monoclinic Tb$_2$Pt$_9$Ge$_3$ [C2/c]
functional: DFT (r2SCAN)
remark: 4f levels left out
computed band gap: 0.00 eV

tetragonal CuInSiTe$_4$ [I$\bar{4}$]
functional: r²SCANh
computed band gap: 1.88 eV